Simulation summary

An O-on-Se substitution (O_Se) in orthorhombic antimony selenide (on the 4c site with 3 Sb neighbours at a mean 2.76 Å) was studied in r²SCAN+rVV10, where its Bader charge on O for defect charge state q = 0 equals -1.24 e. Within HSE06, an interstitial O atom adjacent to a P-on-Si substitution (O_i–P_Si) in beta-silicon nitride (space group P6_3/m) (net spin 1 μB at charge -2 and 0 μB at charge -3, in a metastable form at charge -2) (remark: it has rearranged away from the named sites; one charge is never the lowest (negative U); such barriers missed their lab check, and real ones can be far lower) is found to have a height of the crossing point above the initial-state minimum in the configuration coordinate diagram, electron capture at q = -2 of 0.25 eV, a Marcus electron-capture barrier, q = -2 of 0.37 eV and a Marcus-theory energy barrier to hole capture, initial charge -3 of 0.72 eV. An O atom (bonded to 2 In and 2 Ga at 1.90 to 2.22 Å) in amorphous In-Ga-O with In:Ga = 2:1 (defect-free, quenched sample 8) was studied in HSE06 on r²SCAN geometries (remark: such values missed their lab check; a learned potential made the glass), where its ¹⁷O quadrupole coupling constant (C_Q) equals 2.59 MHz. A C atom (bonded to H and 2 C, and to La of the surface) of intact adsorbed acetylacetone (enol) on hydroxylated hexagonal La2O3(0001) surface at a coverage of 10.0 OH nm⁻² (coverage 0.83 per nm²) was studied in r²SCAN on r²SCAN+rVV10 geometries (remark: one of several forms of this termination; the surface is metastable, as it has a lower form; at best metastable, as a reacted form is lower; a bond of the surface opens), where its net Bader charge of the carbon atom in the ground state equals -0.06 e. the reaction Rh(MeCp)(chd)* → Rh(cyclo[CH2CHCHCHCHCH])(MeCp)* + H* on Rh(100) (chd: 1,3-cyclohexadiene) was studied in harmonic transition-state theory on optB88-vdW//rev-vdW-DF2 (remark: the same calculation in rev-vdW-DF2 missed its lab check on barriers; a lower path, on which other bonds change too, may exist), where its log10 of the reaction probability per gas-surface collision at 300 °C equals 0.0. thermally activated ALD of ruthenium on Ru(10-15) using Ru(η6-C6H5Et)(η4-1,3-C6H8)/O3 cycles (doses: 10 Pa for 2 s then 100 Pa for 10 s, with 5 s purges, PhEt: ethylbenzene, chd: 1,3-cyclohexadiene) was studied in a mean-field microkinetic model on RPBE//rev-vdW-DF2 (worse than guessing on published processes) (remark: this model missed its lab check; every site acts as a step edge in the model; the precursor already loosens a ligand as it lands; the model has no sink for the precursor's carbon, so any that stays limits growth; saturation is unsure, as dense layers rebuild the surface; self-limited growth), where its net growth per cycle of ruthenium at a deposition temperature of 200 °C equals 2.8 atoms/nm². Within ωB97X-D3(BJ), the transition state of the gas-phase protolysis Ti(OH)3Cl + H2O → Ti(OH)4 + HCl (singlet path) is found to have a length of the breaking Ti–Cl bond of 3.09 Å, a Mayer bond index of the breaking Ti···Cl bond of 0.25, a length of the breaking H–O bond of 1.24 Å, a Mayer bond index of the breaking H···O bond of 0.39, a forming Ti–O bond length of 1.94 Å and a MBO(Ti···O) for the bond being formed of 0.67. Within HSE06 ΔSCF on r²SCAN+rVV10 geometries, an S atom (in C2H5S; bonded to C, and to 3 Y of the surface) of reacted EtSH (split into C2H5S (on Y) and H (on O)) on Y2O3(111) (bixbyite, fluorinated, bridging F at 3.1 nm⁻²) (coverage 0.52 per nm²) (remark: its lab check passed, but had no case like this; other products may be lower) is found to have a S 2p3/2 core ionization energy (relative to the vacuum level of the surface with no adsorbate, calibrated using one experimental peak) of 166.14 eV.